With PBEsol on r2SCAN+rVV10 geometries, we obtain for perovskite CaTiO3 with 1 Sc for Ti and 1 Nb for Ti in 8 formula units (lowest arrangement found, stress-free, space group P1, pseudocubic axes a ≤ b ≤ c) (remark: not checked against measurements) a mean Born effective charge of O along a of -3.01 e, a mean Born effective charge of O along b of -3.00 e and a mean Born effective charge of O along c of -2.96 e.

With PBEsol on r2SCAN+rVV10 geometries, we obtain for CaTiO3 with the perovskite structure ((001) film at +2% biaxial strain, space group Pmn21, pseudocubic axes a ≤ b) (remark: not checked against measurements) a mean Born effective charge of O along a of -2.89 e, a mean Born effective charge of O along b of -2.89 e and a mean Born effective charge of O along c of -3.09 e.

With PBEsol on r2SCAN+rVV10 geometries, we obtain for PbTiO3 with the perovskite structure (orthorhombic Amm2 film, (001) epitaxy, isotropic in-plane strain +1%, pseudocubic b ≥ a) (remark: not checked against measurements) a mean Born effective charge of O along a of -3.13 e, a mean Born effective charge of O along b of -3.13 e and a mean Born effective charge of O along c of -3.38 e.

Calculations on Ruddlesden-Popper Sr3Ti2O7 ((001) film at -0.5% biaxial strain, space group I4/mmm, the ideal Ruddlesden-Popper cell's axes a ≤ b) with PBEsol on r2SCAN+rVV10 geometries (remark: not checked against measurements) yield a mean Born effective charge of O along a of -3.09 e, a mean Born effective charge of O along b of -3.09 e and a mean Born effective charge of O along c of -2.80 e.

With PBEsol on r2SCAN+rVV10 geometries, we obtain for LaLuO3 with the perovskite structure (orthorhombic Pnma film, (001) epitaxy, isotropic in-plane strain 0%, pseudocubic axes b ≥ a) (remark: not checked against measurements) a mean Born effective charge of O along a of -2.71 e, a mean Born effective charge of O along b of -2.53 e and a mean Born effective charge of O along c of -2.71 e.

With PBEsol on r2SCAN+rVV10 geometries, we obtain for rutile TiO2 with 2 Al_Ti and 1 V_O per 8-f.u. cell (lowest arrangement found, (100) film at 0% biaxial strain, space group Cm, the ideal rutile cell's axes) (remark: not checked against measurements) a mean Born effective charge of O along a of -2.54 e, a mean Born effective charge of O along b of -2.54 e and a mean Born effective charge of O along c of -3.02 e.

With PBEsol on r2SCAN+rVV10 geometries, we obtain for Ruddlesden-Popper-type Ca4Ti3O10 (sp. gr. P21/c, zero external stress, indexed on the ideal Ruddlesden-Popper cell, b ≥ a) (remark: not checked against measurements; the Ruddlesden-Popper cell can't hold tilts that may lower it) a mean Born effective charge of O along a of -3.00 e, a mean Born effective charge of O along b of -3.00 e and a mean Born effective charge of O along c of -2.86 e.

With PBEsol on r2SCAN+rVV10 geometries, we obtain for rock-salt MgO with 3 Be for Mg in 16 formula units (one quasi-random cell, stress-free, space group P1, pseudocubic axes a ≤ b ≤ c) (remark: not checked against measurements) a mean Born effective charge of O along a of -1.95 e, a mean Born effective charge of O along b of -1.97 e and a mean Born effective charge of O along c of -1.95 e.